{"formula": "ordered MnS0.5Te0.5", "sg": "Cm", "case": "lattice parameters set to Cd2STe values", "xc": "DFT-PBE", "directionally averaged hole effective mass (harmonic mean) [mₑ]": 0.220, "highest spin moment of any atom [μB]": 4.466}
{"formula": "ordered AlAs0.875Sb0.125", "sg": "Pm", "case": "ε_[010] = -1.2%, uniaxial", "xc": "TPSS", "directionally averaged hole effective mass (harmonic mean) [mₑ]": 0.317}
{"formula": "O3SrTi", "sg": "P4mm", "case": "under biaxial strain of +1.6% in the (001) plane", "xc": "DFT-PBE", "remark": "doubtful", "directionally averaged hole effective mass (harmonic mean) [mₑ]": 1.208}
{"formula": "defect pyrochlore AgO3Ta", "xc": "DFT-PBE", "directionally averaged hole effective mass (harmonic mean) [mₑ]": 1.114}